Simulation summary

We ran rSCAN on Rb2HCl (space group P4/mmm) (remark: doubtful: it includes the strain energy of another functional's geometry) and found that its energy relative to the composition-weighted average of RbCl and RbH in their Fm-3m forms is 26.88 meV/atom.